When the reaction FC6H4NH2 → FC6H4NH2* (which only swaps a proton with the surface) on amorphous HfO2 with 6.7 OH per 100 Å² of surface (1.19 nm² cell, gas at 10 Pa) is calculated with transition-state theory on HSE06-D3(BJ)//r²SCAN+rVV10 (remark: r2SCAN+rVV10 missed its lab check on sticking probabilities; a lower path may exist; one patch of a glass that a learned potential made; the saddle may be that of another motion; the step only swaps a proton, and leaves the molecule whole), the activation energy for reaction out of the adsorbed state from the Arrhenius equation at 250 °C is 1.14 eV, the log10 of the rate constant from the adsorbed state in s⁻¹ at 250 °C is 2.1 and the log10 of the forward turnover frequency in s⁻¹ at 250 °C, neglecting the reverse reaction is 1.5.
We ran transition-state theory on rev-vdW-DF2//r²SCAN+rVV10 on the reaction Hf(NMe2)4 → C8H23HfN4* + H* (by C-H scission; Hf(NMe2)4 = tetrakis(dimethylamido)hafnium) at a full inhibitor layer of isopropanol (bound by iPrOH → C3H7O* + ½ H2; 4.0 per nm²) on clean tungsten (110) surface (1.48 nm² cell, gas at 10 Pa) (remark: not checked against measurements; with estimated vibrations) and found that its activation energy for reaction out of the adsorbed state from the Arrhenius equation at 250 °C is 1.39 eV, its log10 of the rate constant from the adsorbed state in s⁻¹ at 250 °C is -4.9 and its log10 of the reaction probability per surface collision at 250 °C is -19.3.
When the reaction N-H* + Hf(NMe2)4 → N-Hf(NMe2)3* + HNMe2 (Hf(NMe2)4 = tetrakis(dimethylamido)hafnium) on AlN(0001) with 0.75 ML NH2 + 0.25 ML NH3 on the surface Al atoms (1.00 nm² cell, gas at 10 Pa) is calculated with transition-state theory on HSE06-D3(BJ)//r²SCAN+rVV10 (remark: r2SCAN+rVV10 missed its lab check on sticking probabilities; crowded by its periodic images; the polar slab has an unscreened field), the activation energy for reaction out of the adsorbed state from the Arrhenius equation at 250 °C is 0.66 eV, the log10 of the rate constant from the adsorbed state in s⁻¹ at 250 °C is 4.7 and the log10 of the reaction probability per surface collision at 250 °C is -8.7.
When the reaction O-H* + Ru(tmm)(CO)3 → O-Ru(CO)3(tmm·H)* (Ru(tmm)(CO)3 = tricarbonyl(trimethylenemethane)ruthenium) at a full inhibitor layer of 2,2,6,6-tetramethyl-3,5-heptanedione (enol) (bound by Hthd + OH* → C11H19O2* + H2O; 1.4 per nm²) on amorphous SiO2 with 4.1 OH per 100 Å² of surface (1.45 nm² cell, gas at 10 Pa) is calculated with transition-state theory on optB88-vdW//r²SCAN+rVV10 (remark: not checked against measurements; an unconfirmed saddle; one patch of a glass that a learned potential made; the reference layer relaxed to a lower form; the slab has a lower form; with estimated vibrations), the activation energy for reaction out of the adsorbed state from the Arrhenius equation at 250 °C is 1.87 eV, the log10 of the rate constant from the adsorbed state in s⁻¹ at 250 °C is -6.1, the decadic logarithm of the reverse reaction rate constant, k in s⁻¹, at 250 °C is 5.1 and the log10 of the forward turnover frequency in s⁻¹ at 250 °C, neglecting the reverse reaction is -13.3.
We ran transition-state theory on rev-vdW-DF2//r²SCAN+rVV10 on the reaction MoOCl4 → MoOCl3* + Cl* on clean copper (111) surface (0.88 nm² cell, gas at 10 Pa) (remark: this method missed its lab check on sticking probabilities) and found that its activation energy for reaction out of the adsorbed state from the Arrhenius equation at 250 °C is 0.34 eV, its log10 of the rate constant from the adsorbed state in s⁻¹ at 250 °C is 9.6, its decadic logarithm of the reverse reaction rate constant, k in s⁻¹, at 250 °C is 8.8 and its log10 of the forward turnover frequency in s⁻¹ at 250 °C, neglecting the reverse reaction is 4.2.
We ran transition-state theory on HSE06-D3(BJ)//r²SCAN+rVV10 on the reaction C2H3O2* + H2O → AcOH + OH* at a full inhibitor layer of acetic acid (bound by AcOH + OH* → C2H3O2* + H2O; 4.5 per nm²) on hydroxylated monoclinic ZrO2(-111), with 4.5 bridging OH per nm² (1.33 nm² cell, gas at 10 Pa) (remark: r2SCAN+rVV10 missed its lab check on layers' densities and losses; a higher saddle may lie on the way; the saddle may be that of another motion) and found that its activation energy for reaction out of the adsorbed state from the Arrhenius equation at 250 °C is 1.38 eV, its log10 of the rate constant from the adsorbed state in s⁻¹ at 250 °C is -0.6, its decadic logarithm of the reverse reaction rate constant, k in s⁻¹, at 250 °C is 11.4 and its log10 of the reaction probability per surface collision at 250 °C is -8.3.
We ran transition-state theory on optB88-vdW//r²SCAN+rVV10 on the reaction Ru(EtCp)2 → C14H17Ru* + H* (by C-H scission; Ru(EtCp)2 = bis(ethylcyclopentadienyl)ruthenium) at a full inhibitor layer of trimethoxy(propyl)silane (bound by Si(nPr)(OMe)3 → SiC5H13O2* + CH2O* + ½ H2; 2.0 per nm²) on clean molybdenum (110) surface (1.54 nm² cell, gas at 10 Pa) (remark: not checked against measurements; an unconfirmed saddle; with estimated vibrations) and found that its activation energy for reaction out of the adsorbed state from the Arrhenius equation at 250 °C is 0.91 eV, its log10 of the rate constant from the adsorbed state in s⁻¹ at 250 °C is 4.1, its decadic logarithm of the reverse reaction rate constant, k in s⁻¹, at 250 °C is 5.3 and its log10 of the reaction probability per surface collision at 250 °C is -5.8.
We ran transition-state theory on r²SCAN+rVV10 on the reaction [C4H12NSi]* + Mo(PhEt)2 → [C4H12NSi]Mo(PhEt)* + PhEt (Mo(PhEt)2 = bis(ethylbenzene)molybdenum) at a full inhibitor layer of bis(dimethylamino)dimethylsilane (bound by SiMe2(NMe2)2 + H* → SiC4H12N* + C2H7N; 1.8 per nm²) on amorphous Al2O3 with 7.2 OH per 100 Å² of surface (1.11 nm² cell, gas at 10 Pa) (remark: not checked against measurements; crowded by its periodic images; from a constrained structure, not a true saddle; one patch of a glass that a learned potential made; the slab has a lower form; with estimated vibrations) and found that its activation energy for reaction out of the adsorbed state from the Arrhenius equation at 250 °C is 2.08 eV, its log10 of the pre-exponential factor for the reaction from the adsorbed state in s⁻¹ at 250 °C is 12.2 and its log10 of the rate constant from the adsorbed state in s⁻¹ at 250 °C is -7.8.
When the reaction Si-H* + RuO4 → Si-(RuO4·H)* on (0001) face of beta-Si3N4 carrying 6.0 silicon-hydrogen bonds and 6.0 NH groups per square nanometre (1.50 nm² cell, gas at 10 Pa) is calculated with transition-state theory on optB88-vdW//r²SCAN+rVV10 (remark: r2SCAN+rVV10 missed its lab check on sticking probabilities; an electron probably moves on adsorption), the activation energy for reaction out of the adsorbed state from the Arrhenius equation at 250 °C is 0.28 eV and the log10 of the rate constant from the adsorbed state in s⁻¹ at 250 °C is 9.5.
When the reaction [C4H10O3P]H* + Hf(NMe2)4 → [C4H10O3P]Hf(NMe2)3* + HNMe2 (Hf(NMe2)4 = tetrakis(dimethylamido)hafnium) at a full inhibitor layer of butylphosphonic acid (bound by BuPO3H2 → PC4H10O3* + ½ H2; 5.7 per nm²) on bare Ru(0001) (1.57 nm² cell, gas at 10 Pa) is calculated with transition-state theory on rev-vdW-DF2//r²SCAN+rVV10 (remark: not checked against measurements; a lower path may exist; from a constrained structure, not a true saddle; the reference layer relaxed to a lower form; with estimated vibrations), the activation energy for reaction out of the adsorbed state from the Arrhenius equation at 250 °C is 5.84 eV, the log10 of the rate constant from the adsorbed state in s⁻¹ at 250 °C is -47.6 and the log10 of the reaction probability per surface collision at 250 °C is -61.4.
We ran transition-state theory on optB88-vdW//r²SCAN+rVV10 on the reaction O-H* + MoO2Cl2 → O-MoO2Cl* + HCl at a full inhibitor layer of aniline (bound by aniline + OH* → C6H6N* + H2O; 2.7 per nm²) on amorphous TiO2 with 4.1 OH per 100 Å² of surface (1.46 nm² cell, gas at 10 Pa) (remark: not checked against measurements; one patch of a glass that a learned potential made; with estimated vibrations) and found that its activation energy for reaction out of the adsorbed state from the Arrhenius equation at 400 °C is 0.48 eV, its log10 of the rate constant from the adsorbed state in s⁻¹ at 400 °C is 9.7, its decadic logarithm of the reverse reaction rate constant, k in s⁻¹, at 400 °C is 12.1, its −k_B d ln k_des/d(1/T) of the gaseous product at 400 °C is 0.48 eV, its log10 of the desorption rate constant of the gaseous product in s⁻¹ at 400 °C is 11.4 and its log10 of the reaction probability per surface collision at 400 °C is 0.0.
We ran transition-state theory on optB88-vdW//r²SCAN+rVV10 on the reaction MoO2Cl2 → MoO2Cl* + Cl* at a full inhibitor layer of diethyl sulfide (bound by Et2S → C2H5S* + C2H5*; 2.2 per nm²), less one molecule per cell, on bare TiN(100) (1.78 nm² cell, gas at 10 Pa) (remark: not checked against measurements; from a constrained structure, not a true saddle; with estimated vibrations) and found that its activation energy for reaction out of the adsorbed state from the Arrhenius equation at 400 °C is 1.24 eV, its log10 of the rate constant from the adsorbed state in s⁻¹ at 400 °C is 4.0, its decadic logarithm of the reverse reaction rate constant, k in s⁻¹, at 400 °C is 7.2 and its log10 of the forward turnover frequency in s⁻¹ at 400 °C, neglecting the reverse reaction is 3.8.